Tl2P2S6 in Immm; r2SCAN; static k value 20